Simulation summary

At the r²SCAN level, SrNi2As2 [I4/mmm] shows a net spin moment of 0.00 Bohr magnetons per atom. According to r²SCAN+rVV10, TiMn3RuP4 [Cmcm] (remark: the magnetic order is undecided) has a net spin moment of 0.00 Bohr magnetons per atom. According to r²SCAN, Cr4GdNaS8 [Pmn2_1] (remark: the magnetic order is undecided) has a net spin moment of 0.36 Bohr magnetons per atom. According to r²SCAN, V9Mn12InGa2 [I4/mmm] has a net spin moment of 0.50 Bohr magnetons per atom. At the r²SCAN+rVV10 level, In2N2W [Pmm2] shows a net spin moment of 0.00 Bohr magnetons per atom. According to r²SCAN+rVV10, BiGeO6Ru [P312] has a net spin moment of 0.00 Bohr magnetons per atom. According to r²SCAN, O2SrY [P2_1/m] has a net spin moment of 0.00 Bohr magnetons per atom. At the r²SCAN level, NTi9 [R-3m] shows a net spin moment of 0.00 Bohr magnetons per atom.